Within r²SCAN+rVV10, polar orthorhombic (Pca21) ZrO2 with Gd on 6.25% of the cation sites and F on 3.12% of the anion sites (zero external stress, random alloy modelled by one Zr30Gd2O62F2 SQS) (remark: not checked against measurements) is found to have a mean optical permittivity of 4.94.